Calculated properties

optB88-vdW//rev-vdW-DF2 run on SiI3OCH3* → CH3O* + SiI3* on HfSi(210) (Si-term., b < c < a) (remark: the same calculation in rev-vdW-DF2 missed its lab check; an adsorbate has partly split; the path may rise further; it probably has a faster way to split; only an estimate, as no saddle converged) finished: barrier height from the adsorbed reactant to the transition state = 0.23 eV